| Formula | Symmetry | System | Functional | Remark | Result |
|---|---|---|---|---|---|
| the reaction MoCl3* → MoCl2* + Cl* on Si-terminated Mo3Si(110) | - | - | r2SCAN+rVV10//rev-vdW-DF2 | this method puts whole depositions too far uphill | reaction energy for separately adsorbed reactants and products -0.02 eV |
| short-circuited TiN(111)/Hf0.5Zr0.5O2(001)/TiN(111) capacitor with a polar Pca2_1 film and Ti-terminated electrodes | - | 8 cation planes thick, ordered alloy, rock-salt TiN strained to fit the film, abrupt single-domain model, polarization counted from cubic fluorite, with 1/6 O removed for each outermost cation at its top interface | PBEsol on r2SCAN+rVV10 geometries | not checked against measurements; a band edge is near the Fermi level in r2SCAN+rVV10, so carriers may spill into the film | difference in average electron barrier height of the two interfaces (polarization up minus down) -0.07 eV |
| reaction N2* → 2 N* on Ni-terminated δ-Ni2Si(100) (axes b < a < c) | - | - | r2SCAN+rVV10//rev-vdW-DF2 | not checked against measurements | reaction energy for separately adsorbed reactants and products 0.86 eV |
| gas-phase dissociation Mo(MeCp)⁻ → Mo + MeCp⁻ | - | - | ωB97M-V//ωB97X-D3(BJ) | not checked against measurements | E_diss at 0 K 1.58 eV |
| bare Cu(110) | - | reaction H2 → H* + H*, 1.08 nm² cell, gas at 10 Pa | transition-state theory on optB88-vdW//r2SCAN+rVV10 | r2SCAN+rVV10 missed its lab check on barriers; assumes that the H is carried off | log10 of the site-normalized net reaction rate in s⁻¹ at 150 °C, with competing channels neglected -3.4; log10 of the site-normalized net reaction rate in s⁻¹ at 250 °C, with competing channels neglected -2.2; log10 of the site-normalized net reaction rate in s⁻¹ at 350 °C, with competing channels neglected -1.3; log10 of the site-normalized net reaction rate in s⁻¹ at 450 °C, with competing channels neglected -0.7 |
| aluminium nitride | No. 186 | ordered Cd-for-Al substitution (1 per 8 Al sites), wurtzite-type, uncharged Al7CdN8 cell in space group P3m1, under pure shear stress along [-12-10] on (10-10), remaining stresses relaxed | RPBE | - | true stress in shear at 21% strain 14.1 GPa; true stress in shear at 24.5% strain 14.4 GPa; true stress in shear at 26.2% strain 14.0 GPa; true stress in shear at 28% strain 12.8 GPa |
| one Ti atom adsorbed on 2% biaxially tensile-strained free-standing pristine monolayer h-BN | - | - | HSE06+rVV10 on r2SCAN+rVV10 geometries | not checked against measurements; assumes that the spin changes freely | through-sheet diffusion barrier from where the atom lands 5.11 eV |
| tetragonal rutile tin(IV) oxide | - | Mg_{i} center | DD-RSH-CAM | a further charge may be stable; a lower state may be missing; this method missed its lab check | highest thermodynamically stable charge state 2 e; lowest stable net charge 0.00 e |
| m-HfO2(-111) surface with mixed hydroxylation, 2.3 bridging and 2.3 terminal OH per nm² | - | reaction O-H* + TaCl5 → O-TaCl4* + HCl (first ligand exchange), 1.31 nm² surface cell | RPBE//r2SCAN+rVV10 | not checked against measurements; other bonds change too | reactant adsorption energy (negative if bound) -1.08 eV; energy of the separated products relative to the separated reactants 0.16 eV; product-complex energy relative to the separated reactants (products adsorbed, not yet desorbed) 0.13 eV; energy of desorption of the gaseous product 0.03 eV |
| amorphous Si3N4 with 4.3 NH2 and 4.3 NH per nm² | - | reaction N-H* + MoCl5 → N-MoCl4* + HCl at a full inhibitor layer of dichlorodimethylsilane (bound by SiMe2Cl2 + H* → SiC2H6Cl* + HCl; 2.6 per nm²), less one molecule per cell,, 1.16 nm² cell | optB88-vdW//r2SCAN+rVV10 | not checked against measurements; its edge-sharing tetrahedra may be unusually reactive; one patch of a glass that a learned potential made; the slab has a lower form | ΔE‡ relative to the separated reactants -0.16 eV; activation energy from the adsorbed state 1.15 eV; ΔE‡ shift of the TS level by the inhibitor (inhibited − uninhibited, best site on each) 0.86 eV; reaction energy to the adsorbed products, relative to the separated reactants -1.19 eV; reaction energy between isolated reactants and isolated products -0.79 eV |
| 4-layer stack of InSe in AbbA BccB CbbC BccB stacking | - | stacking notation starts at the bottom, capitals mark anions | optB86b-vdW | not checked against measurements | vacuum-aligned VBM (upper-side vacuum) -5.631 eV; EC − E_vac,top -4.935 eV |
| Ga vacancy near the interface of Al2O3 on GaN(0001) | - | in GaN, 6.1 Å from interface 1 (GaN (0001), Ga face, against Al2O3), 4 N neighbours | TASK | one site in one model; a broken-symmetry spin state; the same calculation in HSE06 missed its lab check | Hubbard U of the defect level, U_eff, with q = 0 as the middle charge state 0.87 eV |
| antipolar orthorhombic ZrO2 (space group Pbca) in which germanium substitutes for 6.25% of the cations by filling consecutive cation layers one at a time (layers normal to b of the polar phase) | - | Zr30Ge2O64 supercell, zero stress | DFT (PBEsol) | not checked against measurements | E − E_Pca2_1 9.6 meV per formula unit |
| InGaZnO4 (R3m) with Sb on 6.25% of the In sites (7.7×10²⁰ cm⁻³) | - | crystal with Ga and Zn in separate layers, periodic array of neutral dopants, at the undoped r2SCAN lattice, no spin-orbit coupling | r2SCAN meta-GGA | not checked against measurements; one dopant per cell can't show mixed charge states | number of free carriers per dopant atom in the host bands 0.00 |
| amorphous In-Ga-Zn oxide (In:Ga:Zn = 2:1:1) | - | O atom (bonded to 3 In and 1 Ga; 2.61 Å from the defect) at interstitial H (charge -1; as H on metal; nearest metals Ga at 1.5 Å, In at 2.3 Å, In at 2.9 Å, In at 3.1 Å and In at 3.3 Å) | HSE06 on r2SCAN geometries | such values missed their lab check; a learned potential made the glass; usually not the lowest form at this charge; includes a lasting rearrangement of the glass | ¹⁷O C_Q -2.58 MHz |
| Hacac adsorbed on Si-terminated CoSi2(111) | - | Hacac: acetylacetone (enol) | optB88-vdW//rev-vdW-DF2 | the same calculation in rev-vdW-DF2 missed its lab check on binding energies | free energy of adsorption with harmonic vibrational contributions at 200 °C and 10 Pa 0.61 eV; free energy of adsorption with harmonic vibrational contributions at 300 °C and 10 Pa 0.91 eV; free energy of adsorption with harmonic vibrational contributions at 400 °C and 10 Pa 1.21 eV |
| aqueous species CrF3(H2O)2⁻ | - | square pyramidal, quintet | B3LYP-D4/C-PCM with 12 explicit outer waters | - | mean distance from chromium to the coordinated fluorine atoms 1.978 Å; average Cr–OH₂ bond length 2.316 Å; H-bond count with outer waters (solute as donor) 4; number of HOH···solute hydrogen bonds from the outer waters 8 |
| peroxide defect (q = +2) formed by hole self-trapping in amorphous In-Ga oxide with In:Ga = 2:1 | - | residing within a few Å of an O atom with states at the top of the valence band, original first shell: 2 Ga at 1.86 and 1.87 Å, 1 In at 2.15 Å | HISS | a learned potential made the glass; not checked against measurements, and a related check on crystals missed; a single hole may be bound too weakly; one site in one model; includes a lasting rearrangement of the glass | U_eff -0.99 eV |
| Ti-substitutional Hf in freestanding ML TiS3 | - | - | r2SCAN+rVV10 | not checked against measurements | formation energy when neutral (from hcp Hf and hcp Ti) -0.80 eV |
| orthorhombic lutetium monosilicide | No. 63 | - | r2SCAN + spin-orbit coupling | not checked against measurements | a-axis ρ₀λ figure of merit in the constant-mean-free-path approximation 45.7 ×10⁻¹⁶ Ω m²; ρ₀λ product along b (constant mean free path approximation) 31.2 ×10⁻¹⁶ Ω m²; ρ₀λ product along c (constant mean free path approximation) 7.48 ×10⁻¹⁶ Ω m²; orientation-averaged ρ₀λ figure of merit in the constant-mean-free-path approximation 16.0 ×10⁻¹⁶ Ω m² |
| amorphous TiO2 film surface with an areal OH density of 4.1/nm² | - | reaction HfCp(NMe2)3 → Hf(C5H5)(NMe2)2* + NMe2* (HfCp(NMe2)3 = (cyclopentadienyl)tris(dimethylamido)hafnium), 1.46 nm² supercell | HSE06-D3(BJ)//r2SCAN+rVV10 | r2SCAN+rVV10 missed its lab check on barriers; a higher saddle may lie on the way; one patch of a glass that a learned potential made; the adsorbed molecule has a nearly broken bond | activation energy from the adsorbed state 0.08 eV |
| gaseous SnMe3(NSi2H6) | - | name: (disilylamido)trimethyltin | ωB97M-V without VV10//ωB97X-D3(BJ) | - | dipole moment 2.38 D |
| CH2NH* on Al/Ni-terminated NiAl(110) | - | - | rev-vdW-DF2 | - | change in zero-point energy upon adsorption 0.07 eV; net atoms-in-molecules (AIM) charge of the adsorbate -1.27 e; ΔΦ (after minus before adsorption) at one adsorbate per 0.94 nm² -0.37 eV; highest-frequency harmonic mode of the adsorbate 3350 cm⁻¹ |
| Ir(CH2CHCH2)(CH2CCH2)* → Ir(CH2CHCH2)* + CH2CCH2* over the Si-terminated (011) facet of IrSi (b < a < c) | - | - | rev-vdW-DF2 | - | r(Ir···C) of the scissile bond in the transition structure 3.37 Å; absolute value of the transition-state imaginary frequency, frozen slab 86 cm⁻¹; net Bader charge of the adsorbate at the transition state -1.86 e; zero-point energy contribution to the forward activation barrier -0.05 eV |
| the gas-phase dissociation GaCl2(PH3) → GaCl2 + PH3 | - | - | r2SCAN-D4//ωB97X-D3(BJ) | not checked against measurements | 0 K bond dissociation energy 0.52 eV |
| an isolated pair of neutral Ga and Ag atoms | - | lowest electronic state found, relative to the separate atoms | scalar-relativistic r2SCAN | not checked against measurements | interaction potential at an internuclear distance of 2.2 Å -1.670 eV |
| Mg,O-codoped wurtzite GaN with 8.33% of the cation sites occupied by Mg and 8.33% of the anion sites by O | - | unstressed, disorder represented by a single Ga44Mg4N44O4 quasirandom cell | DFT-LDA | not checked against measurements | ε11^S (static, ⊥ c) 9.58; ε∥(0) for E ∥ c at fixed strain 10.73 |
| OH-covered am-InGaZnO4 in a rearranged geometry, with 3.4 × 10¹⁴ OH/cm² replaced by Cl | - | removal of one surface atom as GaCl3(g), 1.16 nm² surface cell | r2SCAN+rVV10 | not checked against measurements; a rebuilt layer, which a real surface needn't reach; an upper bound; one patch of a glass that a learned potential made | ΔE_removal at the most favorable site found, with any ligands drawn from the surface 5.47 eV |
| α-cristobalite SiO2(101) with a single-silanol density of 4.9 nm⁻² | - | band of the bend of OH bonded to Si (mixed with the motion of the slab's own bonds; Si-O stretch of OH bonded to Si; 2 modes per cell) at the reacting site before the step O-H* + InMe3 → O-InMe2* + CH4, cell area 1.6 nm² | r2SCAN+rVV10 | such values missed their lab check in r2SCAN+rVV10 | minimum harmonic wavenumber among the band's modes 957 cm⁻¹; highest harmonic normal-mode frequency within the band 983 cm⁻¹ |
| 3C-carborundum | - | In_{C} center | r2SCAN with HSE06 band edges | a charge may not be stable; this method missed its lab check | highest thermodynamically stable charge state 4 e; lowest stable net charge -1 e |
| gas-phase electron-impact dissociative ionization e + AsO2(OH) → AsO2⁺ + OH + 2e | - | - | r2SCAN-D4//ωB97X-D3(BJ) | not checked against measurements | thermochemical threshold Eth(0 K) 13.84 eV |
| (110) surface of molybdenum with a 2×1 superstructure of oxygen in threefold hollows at half-monolayer coverage | - | C atom (in C2H6N; bonded to 3 H and N; one of 2 alike) of reacted HfCp(NMe2)3 (split into C9H17HfN2 (on Mo and O) and C2H6N (on Mo)), adsorbed at an areal density of 0.89/nm² | r2SCAN+rVV10 | other products may be lower | C-H bond length (min) 1.09 Å; distance from C to its farthest bonded H neighbor 1.10 Å; interatomic distance between bonded C and N atoms 1.47 Å; z − z(top heavy atom of the adsorbate-free surface) 1.7 Å |